DFT (r2SCAN) run on Co3RuPd2 (P21/m), (100) surface (remark: on the Pd side of (100), next to Co) finished: energy of H2O's fragments side by side in r2SCAN = -1.31 eV
DFT (r2SCAN) run on Co3NiIr2(010) surface (Pm) (remark: on the Co2Ir side of (010), O next to Co and Ir, H to Ir) finished: energy of H2O's fragments side by side in r2SCAN = -0.97 eV